Computed values

* K1 Na1 Se1 (011) in Pnma: r2SCAN+rVV10 surface energy 0.46 J/m²
* S2O5F2 in P-421c, (102) surface: r2SCAN+rVV10 surface energy 0.11 J/m²
* ordered InSb<sub>0.25</sub>P<sub>0.75</sub> (124) in Amm2: r2SCAN+rVV10 surface energy 0.68 J/m²
* Bi2 Ca1 O4 (001) in C2/m: r2SCAN+rVV10 surface energy 0.39 J/m²
* Au3 Ba1 Mg2 (30-31) in P6/mmm: r2SCAN surface energy 0.70 J/m²
* Al2 Ba1 Cu3 (100) in Cmcm: r2SCAN surface energy 0.93 J/m²
* Ag1 I3 In2 (011) in Pnma: r2SCAN+rVV10 surface energy 0.22 J/m²
* Mo3 Nb4 Ti1 (110) in Im-3m: r2SCAN surface energy 2.50 J/m²